We ran r2SCAN+rVV10 on the reaction O-H* + HfCp(NMe2)3 → O-Hf(C5H5)(NMe2)2* + HNMe2 (HfCp(NMe2)3 = (cyclopentadienyl)tris(dimethylamido)hafnium) at a full inhibitor layer of acetylacetone (enol) (bound by Hacac + OH* → C5H7O2* + H2O; 3.3 per nm²) on amorphous HfO₂ with 6.7×10¹⁴ OH/cm² (lateral cell area: 1.19 nm²) (remark: not checked against measurements; a surface atom is drawn up, over an unknown barrier; one patch of a glass that a learned potential made) and found that its reaction energy (from the separated reactants to the adsorbed products) is 0.68 eV and its reaction energy (from the separated reactants to the separated products) is 0.84 eV.
We ran r2SCAN + a Boltzmann size-effect model on rock-salt HfN in Fm-3m (J ⟂ [10-1] within the (111) surface plane, single crystal, Fuchs-Sondheimer-type diffuse surfaces with p = 0) (remark: not checked against measurements; its bulk resistivity comes from a calculation that missed its lab check) and found that its thin-film resistivity at 295 K (5 nm thick) is 22.3 μΩ cm, its thin-film resistivity at 295 K (10 nm thick) is 18.6 μΩ cm and its thin-film resistivity at 295 K (20 nm thick) is 16.8 μΩ cm.
We ran RPBE on Sc at the Σ11 (113)[1-10] symmetric tilt grain boundary of fcc Ir (area per solute atom of 0.86 nm²) (remark: only its sign in r2SCAN was checked against measurements) and found that its Rice-Wang change in the work of separation per solute atom (negative if embrittling) (solute at its most stable site on either fracture surface) is -0.53 eV.
When the gas-phase ion-pair dissociation e⁻ + H₂CS → CH₂⁺ + S⁻ + e⁻ is calculated with CCSD(T)//ωB97X-D3(BJ) (remark: not checked against measurements), the thermochemical threshold energy at 0 K is 13.86 eV.
We ran r2SCAN+rVV10 on rescaled rev-vdW-DF2 geometries on molybdenum replacing one host atom in the outermost plane of the rhodium (111) surface (remark: the same calculation in rev-vdW-DF2 missed its lab check on pure metals; the slab may have a lower magnetic state) and found that its substitution energy (Mo taken from solid Mo, Rh returned to solid Rh) is -0.65 eV and its segregation energy (from the like site 4.3 Å deep, negative if this site is favored) is 0.38 eV.
When the intermediate in the aqueous cleavage of the Si-N bond of Si(OH)3-NHSiH3 (a cluster model of silicon nitride) by H2SO4 (3 further explicit waters, etchant at 1 mol/L, its parts already together, associative path; at this point: adduct) is calculated with ωB97M-V/SMD//B3LYP-D4, the Si-N Wiberg bond order (bond to the leaving group) is 0.43, the intrinsic atomic orbital charge on the central Si is 1.85 e and the intrinsic atomic orbital charge on the leaving N is -0.93 e.
We ran optB88-vdW//r2SCAN+rVV10 on the reaction [C6H6N]* + MoCl5 → Cl* + [C6H6N]MoCl4 at a full inhibitor layer of aniline (bound by aniline + OH* → C6H6N* + H2O; 4.2 per nm²), less one molecule per cell, on native copper oxide modeled as Cu₂O(100) with 5.6 bridging OH nm⁻² (lateral cell area: 1.43 nm²) (remark: not checked against measurements; a structure isn't fully relaxed; from a constrained structure, not a true saddle; the adsorbed precursor is ionized, so this holds only at about one per cell) and found that its activation barrier (from the adsorbed state) is 1.64 eV.
We ran optB86b-vdW on r2SCAN geometries on Ru impurity in ZrB₂ in P6/mmm (chemical potentials bounded by the elemental phases or spontaneous vacancy formation, competing compounds not considered) (remark: the same calculation in r2SCAN missed its lab check; may not be converged with the cell's size; this route is in doubt) and found that its equilibrium activation energy of diffusion by Zr vacancies, from its most stable site (Zr-rich) is 10.13 eV and its equilibrium activation energy of diffusion by Zr vacancies, from its most stable site (B-rich) is 6.68 eV.